We ran GFN1-xTB (tight binding) on CoSi in Fm-3m and found that its relative energy E_rel (reference: P213 structure) is 137.7 meV atom⁻¹.
When FeSi in P63/mmc (started as wurtzite) is calculated with DFT-LDA (remark: doubtful), the relative energy E_rel (reference: P213 structure) is 849.9 meV atom⁻¹.
We ran PET-OMat-S (machine-learned potential) on CsCl-type ruthenium monosilicide and found that its relative energy E_rel (reference: P213 structure) is 0.22 meV atom⁻¹.
When NiSi in P63/mmc (started as wurtzite) is calculated with MACE-MPA-0 (machine-learned potential), the relative energy E_rel (reference: P213 structure) is 405.6 meV atom⁻¹.